optPBE-vdW predicts that monoclinic RbTlO (space group #12) has a calculated widest band gap in the vicinity of the Fermi level of 1.288 eV and a calculated occupied-unoccupied gap of 1.288 eV. DFT-HSE06 predicts that a neutral O vacancy (2-fold site) in ScNiAlO4 (space group Imma) (28-atom cell) (remark: not the ground state) has a calculated widest band gap in the vicinity of the Fermi level of 1.573 eV, a calculated occupied-unoccupied gap of 1.573 eV, a total spin moment per cell of 8 μB and a largest local magnetic moment (spin contribution) of 1.731 μB.